Simulation summary

We ran DFT (PBEsol) on Cu3IrCd8 (Pm-3m) (constrained to the Cu3IrIn8 lattice) and found that its bulk elastic modulus is 60 GPa. When Ir3NiSi2 (Fmmm) is calculated with MACE-MPA-0 (machine-learned potential), the ΔH_f is -0.49 eV atom⁻¹.